Sc2HfInC (P4/mmm), +1.5% uniaxial strain along [110]
functional: MACE-MPA-0 (machine-learned potential)
volume: 19 Å³/atom

rhombohedral Al4PdSi (R-3m)
functional: PET-OMAD-S (machine-learned potential)
volume: 17 Å³/atom

orthorhombic Ge4TiV (F222)
functional: r2SCAN+SOC
volume: 15 Å³/atom

rhombohedral CaCuF6 (R-3)
functional: SevenNet-l3i5 (machine-learned potential)
volume: 14 Å³/atom

monoclinic AgAl2Co2 (Cm)
functional: DFT-HSE06
remark: doubtful
volume: 14 Å³/atom

ZrTiCo2Cu2In2 (P-4m2), +0.8% biaxial strain in the (110) plane
functional: HSE12s+SOC
volume: 16 Å³/atom

hexagonal Ga3Ge2RuSc3 (P-62m)
functional: HSE12s+SOC
volume: 17 Å³/atom

orthorhombic Ag2AuBaMg (Imm2)
functional: DFT-PBEsol
volume: 24 Å³/atom

In2Ga2As3Sb (R3m)
functional: DFT-r2SCAN
volume: 27 Å³/atom

rhombohedral CGeSi8 (R3m)
functional: DFT-HSE06
volume: 18 Å³/atom

trigonal Mo4NbW (P3m1)
functional: r2SCAN+SOC
volume: 16 Å³/atom

triclinic Ag2AsO6Ta (P-1)
functional: DFT-PBEsol
volume: 14 Å³/atom

rhombohedral Cd4Hg3S6Se (R3m), at 4 gigapascals
functional: PET-MAD-S 1.6+D3(BJ) (machine-learned potential)
volume: 24 Å³/atom

CuZn2AlS4 (I-42m)
functional: PET-OMAD-S (machine-learned potential)
volume: 19 Å³/atom

trigonal Pt2S4Se2Sn (P3m1), ε_[1-100] = +1.5%, uniaxial
functional: HSE06+D3(BJ)
volume: 19 Å³/atom

tetragonal AgCaO4Sb (I-4)
functional: DFT-HSE06
volume: 20 Å³/atom